First-principles data

We ran DFT-r2SCAN on ordered Sn0.5Ge0.5S (Cm, monoclinic) (+0.75% biaxial strain in the (001) plane) (remark: doubtful: it relaxed to a cell whose proportions differ from the given one's by over 8%) and found that its volume is 23 Å³/atom.